First-principles data

Task: estimate the r2SCAN result for LaCo2Al5 in Immm.
Answer: ε2^inter(0.5 eV) 56, ε2^inter(0.75 eV) 40, ε2^inter(1 eV) 28, ε2^inter(1.25 eV) 21, ε2^inter(1.5 eV) 18 and ε2^inter(2 eV) 15

Q: What does r2SCAN give for cubic RhTa6Sb in Pm-3?
A: The ε2^inter(3 eV) is 18 and the ε2^inter(5 eV) is 13.